Relaxed structures from a DFT study of these cases:
- an O vacancy with added F near the interface of orthorhombic Hf0.5Zr0.5O2(100) on amorphous SiO2
- an O vacancy near the interface of orthorhombic Hf0.5Zr0.5O2(100) on amorphous SiO2

They can include metastable forms and reference structures, such as a clean host or a free molecule. Learned potentials proposed many of the starting structures, and made any amorphous part.

A periodic cell (FHf25O173Si37Zr25, net moment 1 μB), relaxed in r2SCAN:
261
Lattice="11.3069 0 0 0.0483 11.343 0 0 0 25.8547" pbc="T T T"
O 11.19 10.265 0.022
O 2.871 6.005 0.149
O 6.737 1.062 0.152
O 4.938 7.65 0.218
O 7.261 8.834 0.244
O 9.312 1.884 0.292
O 0.344 6.775 0.303
O 4.87 4.106 0.393
O 2.447 10.918 0.367
Zr 9.117 4.117 0.945
Hf 1.093 4.973 0.949
Zr 2.423 1.835 0.95
Hf 3.556 9.3 1.063
Zr 11.299 8.6 1.178
Zr 4.643 5.835 1.282
Zr 6.839 10.688 1.267
Hf 10.472 0.602 1.43
Hf 5.91 2.773 1.353
Hf 8.231 7.392 1.39
O 8.805 10.73 1.729
O 4.256 1.581 1.766
O 10.925 3.679 1.821
O 6.598 6.184 1.839
O 1.865 8.435 1.874
O 7.694 3.31 2.418
O 2.032 3.4 2.444
O 5.327 10.072 2.397
O 0.947 1.077 2.452
O 9.919 7.917 2.548
O 8.901 5.602 2.572
O 4.166 7.906 2.65
O 6.488 1.012 2.735
O 3.209 5.573 2.652
O 11.045 10.225 2.678
O 0.707 6.115 2.92
O 5.291 4.017 2.996
O 7.492 8.664 2.955
O 3.02 10.706 3.013
O 9.797 1.61 3.1
Zr 4.606 0.498 3.615
Zr 0.271 2.842 3.615
Zr 7.064 5.107 3.641
Zr 2.431 7.319 3.615
Zr 9.279 9.686 3.715
Hf 7.957 1.806 4.008
Hf 3.434 4.069 4.016
Hf 10.315 6.292 4.005
Hf 5.659 8.579 3.954
Hf 1.268 10.87 3.975
O 3.503 1.976 4.447
O 10.344 4.232 4.499
O 5.822 6.521 4.45
O 1.253 8.782 4.491
O 8.099 11.091 4.511
O 0.52 1.269 5.025
O 7.302 3.545 5.039
O 9.583 8.08 5.047
O 5.074 10.327 5.025
O 2.759 5.803 5.119
O 1.691 3.543 5.244
O 8.478 5.819 5.205
O 6.189 1.286 5.325
O 3.949 8.074 5.254
O 10.726 10.368 5.264
O 9.184 2.002 5.738
O 4.692 4.243 5.709
O 0.196 6.508 5.709
O 6.978 8.802 5.657
O 2.489 11.069 5.706
Zr 2.32 1.789 6.292
Zr 9.12 4.071 6.285
Zr 4.574 6.338 6.28
Zr 0.088 8.616 6.274
Zr 6.868 10.878 6.28
Hf 10.389 0.623 6.597
Hf 8.142 7.418 6.578
Hf 3.661 9.667 6.61
Hf 5.862 2.868 6.653
Hf 1.374 5.128 6.667
O 6.436 6.229 7.082
O 1.941 8.542 7.127
O 4.149 1.722 7.182
O 10.965 3.966 7.155
O 8.696 10.822 7.163
O 0.85 1.115 7.596
O 9.907 7.94 7.637
O 7.63 3.421 7.672
O 3.153 5.653 7.702
O 5.42 10.215 7.657
O 8.794 5.681 7.827
O 11.058 10.209 7.824
O 4.286 7.969 7.862
O 6.538 1.141 7.969
O 2.003 3.401 7.982
O 0.759 6.265 8.349
O 7.523 8.537 8.311
O 9.792 1.751 8.381
O 5.228 3.951 8.425
O 3.079 10.81 8.37
Zr 6.958 5.233 8.881
Zr 2.514 7.423 8.893
Zr 9.237 9.715 8.879
Zr 4.76 0.617 8.965
Zr 0.161 2.911 8.977
Hf 1.23 10.844 9.142
Hf 10.212 6.381 9.205
Hf 7.978 1.901 9.301
Hf 5.71 8.686 9.281
Hf 3.439 4.031 9.372
O 5.675 6.581 9.694
O 1.254 8.794 9.663
O 10.314 4.359 9.82
O 3.561 1.973 9.984
O 8.341 11.259 9.958
O 0.626 1.222 10.115
O 9.625 8.144 10.239
O 7.258 3.674 10.265
O 2.746 5.81 10.295
O 5.156 10.439 10.262
O 8.369 5.984 10.415
O 10.744 10.374 10.36
O 3.895 8.194 10.547
O 6.261 1.389 10.627
O 1.628 3.544 10.7
O 7.063 8.97 10.892
O 0.054 6.581 11.004
O 9.19 2.204 11.09
O 2.324 10.894 11.141
O 4.678 4.272 11.183
Zr 2.192 1.59 11.523
Zr 4.454 6.409 11.486
Zr 0.152 8.68 11.45
Hf 10.017 0.433 11.639
Zr 8.926 4.257 11.588
Zr 6.771 10.912 11.704
Hf 8.271 7.575 11.831
Hf 6.114 3.044 11.936
Hf 1.215 5.288 11.889
O 6.379 6.483 12.184
O 1.847 8.257 12.31
Hf 3.38 9.517 12.298
O 10.836 4.04 12.533
O 0.275 1.52 12.613
O 8.475 11.191 12.601
O 3.014 5.817 12.926
O 9.903 8.237 12.891
O 10.984 10.381 12.949
O 3.489 1.254 13.03
O 8.746 5.927 13.066
O 5.124 10.537 13.077
O 6.09 1.428 13.185
O 4.602 7.859 13.175
Si 0.205 2.897 13.425
O 1.814 3.356 13.401
O 7.337 3.959 13.358
O 7.262 8.489 13.448
Si 6.111 7.408 13.562
Si 4.797 0.653 13.785
O 0.75 5.979 13.768
F 4.367 3.601 13.908
Si 10.34 9.338 14.026
O 2.699 9.965 14.145
Si 7.766 5.299 14.215
Si 2.215 6.226 14.354
Si 2.921 3.592 14.609
O 6.486 6.253 14.671
O 0.313 8.792 14.835
O 10.919 2.689 14.866
O 9.204 9.641 15.143
O 2.552 7.547 15.188
Si 1.886 9.032 15.165
O 2.684 4.991 15.329
O 4.741 0.768 15.421
O 2.772 2.381 15.635
O 8.63 5.069 15.557
O 0.326 0.322 15.964
Si 10.99 1.776 16.197
Si 4.086 1.863 16.441
O 9.53 7.405 16.491
O 9.452 1.555 16.627
O 4.994 3.221 16.594
Si 9.219 8.994 16.646
O 1.813 9.634 16.689
Si 9.398 5.823 16.772
O 10.789 5.04 17.057
Si 0.554 10.542 17.147
O 0.488 2.65 17.293
O 7.46 3.101 17.318
O 7.793 9.189 17.449
O 10.463 9.728 17.406
Si 6.019 3.633 17.783
O 3.709 1.383 17.94
Si 8.65 2.187 17.875
Si 11.05 3.829 18.118
O 6.1 5.207 18.175
O 8.652 5.613 18.176
O 0.822 0.033 18.501
O 8.02 0.971 18.715
O 9.698 3.116 18.704
Si 7.076 8.945 18.916
O 5.565 2.796 19.087
Si 7.339 5.844 19.051
O 5.459 9.083 19.192
O 0.65 4.328 19.331
O 7.316 7.416 19.337
Si 4.286 1.862 19.399
O 1.261 6.908 19.677
O 7.787 9.979 19.934
Si 8.436 0.086 19.997
O 0.555 9.394 20.049
Si 0.313 10.973 19.966
O 10.064 11.279 20.066
O 4.787 0.563 20.189
O 3.299 2.659 20.423
Si 1.146 5.441 20.361
O 3.076 8.725 20.408
O 7.463 5.073 20.457
Si 1.535 8.245 20.56
Si 4.682 8.794 20.612
O 2.614 5.102 20.912
O 0.986 0.448 21.138
O 5.063 4.395 21.22
O 7.988 0.896 21.293
O 5.195 7.438 21.344
Si 3.556 3.925 21.444
Si 6.567 4.622 21.722
O 0.168 5.529 21.652
O 5.048 9.924 21.719
Si 4.706 0.157 21.76
O 1.047 7.953 22.082
O 7.182 3.25 22.287
O 3.264 0.434 22.367
Si 7.239 1.657 22.465
Si 1.692 0.662 22.56
O 5.765 1.016 22.625
Si 0.443 6.628 22.82
O 6.494 5.773 22.86
Si 5.46 7.025 22.894
O 3.364 3.694 23.041
O 1.392 2.142 23.147
O 4.079 6.686 23.644
O 10.392 6.772 23.675
O 6.167 8.227 23.74
O 1.233 10.923 23.666
O 8.127 1.407 23.797
O 1.609 6.216 23.842
Si 2.502 2.855 24.135
Si 2.817 6.949 24.659
O 3.306 1.73 24.954
O 2.649 8.478 25.157
Si 5.877 8.678 25.248
Si 7.937 1.905 25.294
Si 10.19 6.44 25.265
Si 1.142 11.098 25.255
O 1.87 3.583 25.491
O 10.689 4.793 25.517
O 7.438 3.406 25.64
O 5.207 10.105 25.628
O 0.592 1.223 25.777
O 8.642 5.894 25.807
O 9.685 7.985 25.852

A periodic cell (FHf25O173Si37Zr25, net moment 1 μB), relaxed in r2SCAN:
261
Lattice="11.3069 0 0 0.0483 11.343 0 0 0 25.8547" pbc="T T T"
O 9.696 7.994 0.001
O 11.193 10.274 0.03
O 6.746 1.072 0.147
O 2.881 6.008 0.153
O 4.952 7.653 0.22
O 7.274 8.841 0.245
O 9.32 1.893 0.289
O 0.355 6.784 0.306
O 4.884 4.117 0.395
O 2.453 10.921 0.359
Zr 9.125 4.128 0.948
Hf 1.102 4.98 0.949
Zr 2.432 1.845 0.95
Hf 3.567 9.305 1.053
Zr 11.308 8.609 1.184
Zr 4.656 5.842 1.288
Zr 6.849 10.698 1.262
Hf 10.478 0.615 1.434
Hf 5.923 2.782 1.354
Hf 8.243 7.402 1.395
O 8.813 10.742 1.73
O 4.268 1.592 1.76
O 10.93 3.691 1.824
O 6.608 6.197 1.846
O 1.877 8.444 1.871
O 7.704 3.323 2.425
O 2.042 3.417 2.436
O 5.335 10.085 2.389
O 0.955 1.092 2.454
O 8.911 5.615 2.578
O 4.177 7.919 2.649
O 9.928 7.929 2.554
O 6.5 1.025 2.733
O 3.221 5.588 2.659
O 11.054 10.238 2.681
O 0.717 6.128 2.926
O 5.303 4.03 2.997
O 7.502 8.678 2.957
O 3.027 10.723 3.009
O 9.805 1.622 3.106
Zr 4.615 0.512 3.61
Zr 0.28 2.859 3.616
Zr 7.076 5.121 3.648
Zr 2.441 7.334 3.616
Zr 9.289 9.701 3.719
Hf 7.966 1.82 4.015
Hf 3.445 4.084 4.018
Hf 10.324 6.307 4.013
Hf 5.668 8.594 3.951
Hf 1.277 10.888 3.975
O 3.506 1.992 4.432
O 10.35 4.245 4.507
O 5.836 6.535 4.457
O 1.261 8.799 4.489
O 8.109 11.105 4.513
O 0.528 1.288 5.028
O 5.086 10.342 5.017
O 7.314 3.563 5.055
O 2.769 5.821 5.125
O 9.593 8.099 5.053
O 1.698 3.563 5.234
O 8.489 5.837 5.214
O 3.96 8.086 5.25
O 6.204 1.304 5.321
O 10.736 10.39 5.268
O 4.702 4.259 5.713
O 0.201 6.526 5.716
O 6.985 8.815 5.662
O 2.496 11.086 5.701
O 9.189 2.018 5.754
Zr 2.331 1.808 6.283
Zr 9.133 4.088 6.298
Zr 4.584 6.354 6.283
Zr 0.101 8.641 6.274
Zr 6.878 10.897 6.281
Hf 10.402 0.64 6.61
Hf 8.148 7.438 6.585
Hf 3.671 9.682 6.601
Hf 5.881 2.884 6.656
Hf 1.383 5.144 6.667
O 4.169 1.735 7.142
O 6.448 6.243 7.096
O 1.954 8.543 7.117
O 10.971 3.982 7.164
O 8.71 10.837 7.164
O 0.861 1.147 7.605
O 9.919 7.963 7.641
O 5.428 10.231 7.64
O 7.646 3.441 7.711
O 3.165 5.67 7.71
O 8.798 5.702 7.837
O 11.079 10.234 7.834
O 2.017 3.416 7.949
O 4.304 7.989 7.86
O 6.554 1.163 7.963
O 7.539 8.567 8.326
O 9.798 1.758 8.414
O 5.251 3.968 8.433
O 0.77 6.272 8.355
O 3.083 10.809 8.351
Zr 4.748 0.638 8.939
Zr 6.947 5.247 8.896
Zr 2.529 7.454 8.889
Zr 9.257 9.749 8.884
Zr 0.213 2.894 8.975
Hf 10.225 6.428 9.18
Hf 1.257 10.865 9.182
Hf 7.975 1.918 9.316
Hf 5.723 8.719 9.283
Hf 3.43 4.051 9.366
O 5.698 6.62 9.689
O 1.228 8.786 9.656
O 10.302 4.364 9.819
O 3.553 1.984 9.89
O 8.33 11.282 9.962
O 0.647 1.246 10.129
O 9.621 8.165 10.24
O 5.195 10.475 10.246
O 2.74 5.862 10.297
O 7.291 3.696 10.38
O 8.409 5.987 10.404
O 10.746 10.393 10.374
O 3.912 8.238 10.547
O 6.241 1.426 10.616
O 1.619 3.597 10.657
O 7.053 8.975 10.947
O 11.319 6.557 11.022
O 9.168 2.23 11.141
O 4.659 4.346 11.128
O 2.348 10.852 11.114
Zr 9.04 4.293 11.495
Zr 4.452 6.453 11.479
Zr 0.153 8.677 11.453
Zr 2.263 1.61 11.583
Hf 10.028 0.441 11.665
Zr 6.759 10.944 11.705
Hf 8.256 7.572 11.841
Hf 5.932 3.003 11.92
Hf 1.255 5.307 11.874
O 6.394 6.46 12.156
O 1.857 8.217 12.29
Hf 3.359 9.536 12.333
O 10.866 4.03 12.52
O 0.265 1.504 12.629
O 8.472 11.19 12.605
O 3.043 5.791 12.936
O 9.903 8.194 12.898
O 8.763 5.815 13.005
O 10.98 10.344 12.951
O 5.184 10.434 13.116
O 3.384 0.975 13.162
O 5.995 1.378 13.169
O 7.345 3.852 13.216
O 4.619 7.807 13.203
Si 0.227 2.885 13.422
O 1.851 3.306 13.382
O 7.31 8.354 13.536
Si 6.117 7.315 13.576
Si 4.775 0.53 13.838
O 0.778 5.921 13.782
F 4.389 3.513 13.879
Si 10.339 9.3 14.029
Si 7.759 5.17 14.134
O 2.698 9.874 14.196
Si 2.242 6.167 14.37
Si 2.946 3.524 14.603
O 6.459 6.08 14.615
O 0.303 8.737 14.84
O 10.964 2.699 14.876
O 9.202 9.63 15.133
O 2.536 7.473 15.243
Si 1.869 8.957 15.21
O 2.729 4.922 15.325
O 4.772 0.683 15.475
O 8.634 4.98 15.482
O 2.792 2.312 15.626
O 0.311 0.293 15.969
Si 11.005 1.764 16.196
O 9.481 7.359 16.425
Si 4.093 1.796 16.457
O 9.459 1.565 16.612
O 4.994 3.159 16.592
Si 9.193 8.951 16.622
Si 9.366 5.771 16.705
O 1.773 9.583 16.722
O 10.765 5.013 17.026
Si 0.516 10.508 17.152
O 0.498 2.635 17.302
O 7.454 3.07 17.328
O 7.768 9.151 17.423
O 10.431 9.678 17.404
Si 6.008 3.59 17.784
Si 8.66 2.169 17.874
O 3.694 1.345 17.96
Si 11.047 3.822 18.106
O 8.602 5.576 18.101
O 6.063 5.168 18.165
O 0.767 0.022 18.496
O 8.056 0.939 18.711
O 9.7 3.107 18.703
Si 7.072 8.916 18.899
Si 7.317 5.812 19.014
O 5.56 2.756 19.091
O 5.462 9.076 19.199
O 0.64 4.349 19.312
O 7.299 7.382 19.307
Si 4.277 1.832 19.414
O 1.281 6.912 19.681
O 7.81 9.938 19.91
Si 8.438 0.053 20.003
Si 0.309 10.966 19.98
O 0.568 9.389 20.055
O 10.063 11.26 20.136
O 4.778 0.539 20.211
O 3.297 2.639 20.436
O 7.464 5.048 20.424
Si 1.149 5.443 20.355
O 3.09 8.733 20.425
Si 1.55 8.246 20.569
Si 4.696 8.791 20.625
O 2.614 5.085 20.903
O 1.012 0.45 21.127
O 5.065 4.387 21.206
O 7.939 0.851 21.288
O 5.204 7.43 21.348
Si 3.559 3.915 21.442
Si 6.573 4.608 21.697
O 0.175 5.533 21.651
O 5.075 9.913 21.738
Si 4.709 0.141 21.784
O 1.062 7.953 22.09
O 7.188 3.235 22.259
O 3.266 0.4 22.393
Si 7.231 1.645 22.463
Si 1.696 0.657 22.562
O 5.753 1.02 22.65
O 6.511 5.757 22.839
Si 0.455 6.628 22.823
Si 5.478 7.009 22.894
O 3.374 3.696 23.041
O 1.405 2.142 23.142
O 4.099 6.671 23.65
O 10.405 6.776 23.678
O 6.19 8.206 23.745
O 1.213 10.929 23.666
O 8.133 1.415 23.79
O 1.623 6.211 23.843
Si 2.51 2.858 24.133
Si 2.832 6.944 24.658
O 3.314 1.736 24.955
O 2.668 8.475 25.149
Si 5.892 8.676 25.245
Si 7.946 1.914 25.289
Si 10.201 6.448 25.268
Si 1.142 11.105 25.256
O 1.875 3.589 25.487
O 10.697 4.801 25.52
O 7.448 3.415 25.64
O 5.22 10.105 25.616
O 0.6 1.232 25.78
O 8.651 5.904 25.811

A periodic cell (FHf25O173Si37Zr25, charge -1), relaxed in r2SCAN:
261
Lattice="11.3069 0 0 0.0483 11.343 0 0 0 25.8547" pbc="T T T"
O 11.203 10.247 0.017
O 6.748 1.047 0.149
O 2.882 5.994 0.143
O 4.946 7.638 0.217
O 7.27 8.824 0.237
O 9.324 1.873 0.288
O 0.358 6.769 0.297
O 4.883 4.1 0.379
O 2.458 10.91 0.369
Zr 9.127 4.108 0.947
Zr 2.425 1.824 0.957
Hf 1.105 4.971 0.968
Hf 3.565 9.297 1.083
Zr 11.309 8.588 1.184
Hf 5.913 2.764 1.348
Zr 4.651 5.821 1.287
Zr 6.849 10.675 1.275
Hf 10.48 0.59 1.433
Hf 8.237 7.38 1.388
O 8.815 10.72 1.721
O 4.261 1.572 1.762
O 10.935 3.667 1.816
O 6.607 6.172 1.828
O 1.874 8.422 1.871
O 0.957 1.061 2.449
O 7.698 3.295 2.407
O 2.035 3.383 2.442
O 5.331 10.057 2.398
O 9.924 7.904 2.546
O 3.199 5.557 2.639
O 8.908 5.59 2.563
O 6.49 1 2.728
O 4.171 7.888 2.651
O 11.052 10.214 2.676
O 0.708 6.104 2.909
O 7.496 8.658 2.942
O 5.291 4.017 2.975
O 3.028 10.689 3.004
O 9.804 1.599 3.09
Zr 4.615 0.486 3.624
Zr 0.275 2.828 3.621
Zr 7.072 5.096 3.641
Zr 2.44 7.306 3.626
Zr 9.288 9.671 3.723
Hf 7.962 1.792 4.007
Hf 3.437 4.058 4.016
Hf 10.32 6.28 4.009
Hf 5.667 8.565 3.96
Hf 1.277 10.854 3.981
O 3.512 1.966 4.44
O 5.83 6.509 4.436
O 10.351 4.22 4.485
O 1.259 8.769 4.484
O 8.103 11.077 4.5
O 0.527 1.255 5.021
O 7.305 3.53 5.021
O 9.587 8.065 5.042
O 5.078 10.313 5.026
O 2.764 5.789 5.11
O 1.699 3.529 5.238
O 8.486 5.802 5.194
O 6.194 1.269 5.315
O 3.957 8.059 5.252
O 10.736 10.351 5.26
O 6.987 8.79 5.644
O 9.194 1.986 5.717
O 4.699 4.231 5.689
O 0.208 6.495 5.696
O 2.501 11.058 5.697
Zr 2.328 1.78 6.304
Zr 9.124 4.054 6.286
Zr 4.58 6.322 6.29
Zr 0.091 8.599 6.284
Zr 6.873 10.866 6.286
Hf 10.395 0.61 6.601
Hf 8.145 7.4 6.582
Hf 3.668 9.656 6.62
Hf 5.859 2.855 6.654
Hf 1.377 5.112 6.676
O 10.973 3.95 7.138
O 6.442 6.214 7.064
O 1.945 8.537 7.121
O 4.154 1.696 7.179
O 8.703 10.806 7.151
O 0.864 1.09 7.591
O 7.635 3.401 7.639
O 9.91 7.923 7.629
O 3.152 5.649 7.691
O 5.431 10.2 7.661
O 8.804 5.663 7.814
O 11.061 10.195 7.822
O 4.288 7.957 7.854
O 6.542 1.125 7.959
O 2.004 3.393 7.985
O 9.799 1.743 8.347
O 0.754 6.263 8.336
O 7.525 8.524 8.289
O 5.21 3.946 8.381
O 3.091 10.794 8.37
Zr 6.973 5.209 8.887
Zr 2.52 7.405 8.898
Zr 9.238 9.692 8.881
Zr 4.783 0.596 8.987
Zr 0.154 2.903 8.988
Hf 1.241 10.831 9.141
Hf 10.211 6.345 9.219
Hf 7.988 1.883 9.302
Hf 5.716 8.661 9.287
Hf 3.461 4.014 9.392
O 5.676 6.572 9.683
O 1.267 8.784 9.66
O 10.329 4.354 9.8
O 8.37 11.24 9.942
O 3.575 1.959 9.982
O 0.632 1.208 10.114
O 7.207 3.633 10.187
O 9.634 8.124 10.235
O 2.728 5.793 10.289
O 5.145 10.405 10.279
O 8.342 5.979 10.416
O 10.759 10.354 10.352
O 3.887 8.171 10.539
O 6.284 1.329 10.627
O 1.636 3.521 10.716
O 7.096 8.961 10.852
O 9.245 2.188 11.023
O 0.069 6.582 10.997
O 4.709 4.303 11.146
O 2.334 10.889 11.133
Zr 0.159 8.671 11.446
Zr 2.205 1.581 11.531
Zr 4.455 6.377 11.48
Hf 10.038 0.433 11.613
Zr 8.805 4.207 11.643
Zr 6.785 10.88 11.726
Hf 8.282 7.557 11.824
Hf 1.184 5.261 11.89
Hf 6.172 3.023 11.95
O 6.376 6.51 12.193
O 1.844 8.265 12.324
Hf 3.389 9.508 12.289
O 10.803 4.024 12.541
O 0.283 1.509 12.617
O 8.497 11.208 12.59
O 2.993 5.808 12.921
O 9.908 8.24 12.89
O 10.997 10.379 12.947
O 3.481 1.244 13.055
O 8.72 5.965 13.107
O 5.115 10.532 13.083
O 6.122 1.395 13.204
O 4.585 7.87 13.172
Si 0.188 2.889 13.42
O 1.796 3.353 13.414
O 7.237 8.567 13.389
O 7.273 4.01 13.466
Si 6.106 7.464 13.548
Si 4.806 0.655 13.784
O 0.729 5.982 13.766
F 4.35 3.608 13.923
Si 10.345 9.343 14.018
O 2.702 9.966 14.145
Si 7.74 5.352 14.257
Si 2.197 6.225 14.343
Si 2.906 3.597 14.613
O 6.494 6.364 14.704
O 10.909 2.679 14.867
O 0.307 8.803 14.851
O 9.206 9.636 15.143
O 2.54 7.542 15.184
Si 1.887 9.032 15.157
O 2.658 4.995 15.332
O 4.747 0.776 15.428
O 8.604 5.117 15.605
O 2.773 2.393 15.654
O 0.347 0.325 15.967
Si 10.997 1.772 16.195
Si 4.096 1.873 16.438
O 9.559 7.423 16.536
O 9.464 1.537 16.641
O 5.003 3.231 16.603
Si 9.233 9.008 16.651
O 1.823 9.628 16.69
Si 9.41 5.841 16.8
O 10.797 5.041 17.064
Si 0.572 10.544 17.145
O 0.492 2.648 17.294
O 7.475 3.101 17.321
O 10.469 9.753 17.413
O 7.805 9.201 17.458
Si 6.036 3.638 17.784
O 3.725 1.391 17.943
Si 8.66 2.182 17.877
Si 11.056 3.826 18.118
O 6.128 5.212 18.181
O 8.69 5.625 18.221
O 0.846 0.03 18.505
O 8.019 0.972 18.72
O 9.707 3.11 18.709
Si 7.085 8.949 18.919
O 5.581 2.807 19.094
Si 7.359 5.849 19.066
O 5.465 9.084 19.193
O 0.657 4.321 19.334
O 7.323 7.422 19.347
Si 4.303 1.869 19.398
O 1.266 6.904 19.677
O 7.789 9.983 19.945
Si 8.443 0.088 19.998
Si 0.323 10.972 19.963
O 0.56 9.392 20.053
O 10.072 11.279 20.056
O 4.805 0.569 20.188
O 3.314 2.66 20.426
Si 1.152 5.436 20.362
O 3.082 8.718 20.406
O 7.471 5.079 20.474
Si 1.539 8.241 20.56
Si 4.689 8.791 20.612
O 2.621 5.099 20.914
O 0.985 0.446 21.143
O 5.069 4.4 21.231
O 8.004 0.902 21.295
O 5.204 7.438 21.345
Si 3.563 3.923 21.451
Si 6.572 4.623 21.734
O 0.174 5.525 21.652
O 5.05 9.925 21.716
Si 4.714 0.158 21.757
O 1.05 7.949 22.081
O 7.184 3.248 22.294
O 3.27 0.437 22.355
Si 7.249 1.654 22.47
Si 1.698 0.661 22.563
O 5.776 1.01 22.625
Si 0.45 6.623 22.823
O 6.501 5.776 22.87
Si 5.464 7.026 22.898
O 3.366 3.689 23.045
O 1.397 2.14 23.147
O 4.082 6.683 23.638
O 10.399 6.764 23.675
O 6.166 8.232 23.739
O 1.247 10.917 23.665
O 8.138 1.399 23.797
O 1.621 6.212 23.837
Si 2.507 2.849 24.143
Si 2.825 6.946 24.663
O 3.31 1.718 24.95
O 2.659 8.474 25.155
Si 7.947 1.893 25.298
Si 10.201 6.429 25.268
Si 5.879 8.672 25.253
Si 1.153 11.084 25.257
O 1.877 3.574 25.498
O 10.701 4.787 25.519
O 7.448 3.394 25.632
O 5.212 10.098 25.635
O 0.599 1.209 25.772
O 8.651 5.883 25.799
O 9.694 7.974 25.852
